Computed values

[r²SCAN+rVV10] 2×1-reconstructed Si(001), otherwise Br-terminated, reaction GeH4(g) → GeH3* + H* (dissociative adsorption) at the two atoms of one dimer (bare Si and bare Si), 2.36 nm² cell: ZPE correction to the activation barrier, relative to the adsorbed state = -0.03 eV, zero-point vibrational energy (ZPVE) correction to the TS energy, relative to the separated reactants = 0.01 eV, zero-point vibrational energy (ZPVE) correction to the adsorption energy of the reactant before it reacts = 0.04 eV, zero-point energy correction to the reaction energy from the separated reactants to the product = 0.07 eV
[r²SCAN+rVV10] α-quartz SiO2(0001) with 9.7 geminal silanols per nm², etch step (*O)2SiF2 + HCOOH(g) → (*O)SiF2(OCHO) + *OH (HCOOH breaking the Si-O back bond), 1.44 nm² cell: ZPE correction to the activation energy from the adsorbed state = -0.04 eV, ZPE correction to E_TS (referenced to separated reactants) = 0.03 eV, ΔZPE_ads (before reaction) = 0.07 eV, zero-point energy correction to the reaction energy, from separated reactants to product = 0.04 eV